With r2SCAN+rVV10, we obtain for Si₂H₆ on a clean germanium (100) surface, p(2×2) reconstruction with asymmetric (buckled) dimers (coverage 0.78 per nm², reacted: split into 2 × SiH3 (on Ge), 1 Si-Si bond opened) (remark: this method missed its lab check; other products may be lower) a reactive adsorption energy from the gas (negative if exothermic) of -1.98 eV.

With PBE0-D3(BJ)/SMD//B3LYP-D4 with no outer waters, we obtain for the aqueous conversion of [Cu(NH3)3(H2O)2]²⁺ (square pyramidal, doublet) to [Cu(NH3)3(H2O)]²⁺ (square planar, doublet) (balanced by liquid water) (remark: not checked against measurements) a standard Gibbs energy change at 25 °C of 5.8 kJ/mol.

With CCSD(T)//ωB97X-D3(BJ), we obtain for the gas-phase reaction WF6 + cyclo[OSiH2OSiH2] → W(OSiH2OSiH2F)F5 (second reactant: a molecular model of a siloxane ring of two Si; surface modeled: silica) (remark: not checked against measurements; its basis overbinds saddles with such heavy atoms, so the barrier is probably too low) an activation enthalpy at 298 K (from separated reactants, singlet path) of -10.1 kJ/mol.

Calculations on As in an interstitial position in rhombohedral Bi₂Te₃ with r2SCAN+rVV10 yield a distance from the As atom to its nearest neighbour, Te (charge -1) of 2.53 Å.

With DFT-LDA, we obtain for zb-AlN:B with B on 4.17% of cation sites (stress-free, one quasi-random Al46B2N48 cell) (remark: the same calculation in HSE06 missed its lab check) a theoretical band gap (counting any defect levels) of 3.20 eV.

Calculations on an O atom (bonded to 1 In, 1 Ga and 2 Zn; 2.74 Å from the defect) at an O vacancy (charge 0; the missing O was bonded to 1 Ga and 2 Zn; nearest metals Ga at 1.5 Å, Zn at 1.7 Å, Zn at 1.9 Å, Ga at 2.7 Å and Ga at 2.7 Å) in amorphous InGaZnO4 (cooled at 270 K/ps) with LAK on r2SCAN geometries (remark: such values missed their lab check; a learned potential made the glass; includes a lasting rearrangement of the glass) yield a quadrupole coupling C_Q of ¹⁷O of 2.96 MHz.

With PBE0-D3(BJ)//ωB97X-D3(BJ), we obtain for the Zn(SH)⁺ + H + 2e⁻ channel in electron ionization of gaseous ZnH(SH) (remark: not checked against measurements) a thermochemical threshold energy at 0 K of 11.38 eV.

Calculations on the transition state of the gas-phase protolysis Co(acac)2 + HCOOH → Co(HCOO)(acac) + Hacac (quartet path; Hacac: acetylacetone (enol), acac: acetylacetonate) with ωB97X-D3(BJ) yield a Co-O distance (breaking bond) of 2.01 Å, a Co-O Mayer bond order (breaking bond) of 0.35, a H-O distance (breaking bond) of 1.63 Å, a H-O Mayer bond order (breaking bond) of 0.12, a Co-O distance (forming bond) of 1.95 Å and a Co-O Mayer bond order (forming bond) of 0.64.

Calculations on V_O near the interface of Al₂O₃ with cation-terminated In₀.₅Ga₀.₅As(001) (5.8 Å into the amorphous Al2O3 from interface 1, the upper cation-terminated (001) face of In0.5Ga0.5As against Al2O3, total charge +1, reaction: H in the O vacancy → the vacancy + H on a nearby anion) with HISS (remark: one path at one site in one model; not checked against measurements) yield a forward barrier of 2.58 eV.

With PBE0-D3(BJ), we obtain for the gas-phase reaction ZnCl2(NMe3) → ZnCl2 + NMe3 a Zn-N distance to the leaving ligand in the reactant of 2.111 Å, a total Wiberg-Mayer bond order to the leaving ligand of 0.18, a relaxed force constant of the bond that breaks of 87 N/m, a Bader charge on the leaving ligand in the reactant of 0.14 e and an electronic dissociation energy to unrelaxed fragments of 144 kJ/mol.

Calculations on a C atom (bonded to 3 Si at 1.82 to 1.85 Å and 1 Al at 2.33 Å; 0.0 Å from the defect's centre; 0.9 Å into the 4H-SiC from the interface at the C face (000-1) of 4H-SiC) at a C dangling bond (backed by three Si) (charge -1; 0.9 Å into the 4H-SiC from the interface at the C face (000-1) of 4H-SiC) in a stack of Al₂O₃-covered 4H-SiC(0001) with HSE06 ΔSCF (remark: atoms' shifts narrowly missed their lab check; one small model of the interface) yield a core-level C 1s binding-energy shift (relative to the same atom without the defect) of -1.42 eV.

Calculations on bulk ZnO (P63mc) in which cadmium occupies 6.25% of the zinc positions (impurity density 2.6×10²¹ cm⁻³) (periodic array of neutral dopants, at the undoped r2SCAN lattice, no spin-orbit coupling) with LAK on r2SCAN geometries (remark: not checked against measurements) yield a theoretical band gap of the undoped host of 1.464 eV and a theoretical gap between the doped cell's filled and empty bands (at the sampled k-points) of 1.347 eV.

With transition-state theory on r2SCAN+rVV10, we obtain for MoO2Cl2 adsorbed on a full inhibitor layer of acetylacetone (enol) (bound by Hacac → C5H7O2* + ½ H2; 2.4 per nm²) on bare Pt(111) (1.67 nm² cell) (remark: not checked against measurements; with estimated vibrations) a Arrhenius activation energy of molecular desorption (400 °C) of 0.70 eV, a log10 of the prefactor of molecular desorption in s⁻¹ (400 °C) of 17.4, a log10 of the rate constant of molecular desorption in s⁻¹ (250 °C) of 10.6, a log10 of the rate constant of molecular desorption in s⁻¹ (400 °C) of 12.2 and a log10 of the rate constant of molecular desorption in s⁻¹ (550 °C) of 13.1.

Calculations on the K–Co pair (neutral atoms, isolated) (lowest electronic state found, relative to the separate atoms) with scalar-relativistic MP2 (remark: not checked against measurements; far from CCSD(T), as second order isn't enough) yield an interaction energy (1.2 Å apart) of 21.19 eV, an interaction energy (1.3 Å apart) of 11.75 eV, an interaction energy (1.4 Å apart) of 6.755 eV, an interaction energy (1.5 Å apart) of 5.110 eV and an interaction energy (1.6 Å apart) of 3.282 eV.

With ωB97M-V//ωB97X-D3(BJ), we obtain for the gas-phase dissociative ionization e⁻ + AuBr → Au + Br⁺ + 2 e⁻ (remark: not checked against measurements; includes a large, rough spin-orbit shift) a thermochemical threshold energy at 0 K of 14.26 eV.

With r2SCAN + transition-state theory with a kT/h prefactor, we obtain for a near-interface Si dangling bond with three Si neighbours in HfO₂/SiO₂/Si(001) (0.6 Å into the Si from interface 4, the lower (001) face of Si against SiO2, total charge 0, reaction: Si• + H2O → Si-OH + H) (remark: one path at one site in one model; the released atom ends up bonded, not free; not checked against measurements) a log10 of the zero-point-corrected forward rate per second (at 125 °C) of 1.5, a log10 of the zero-point-corrected forward rate per second (at 400 °C) of 6.4, a log10 of the zero-point-corrected reverse rate per second (at 125 °C) of 2.7 and a log10 of the zero-point-corrected reverse rate per second (at 400 °C) of 7.1.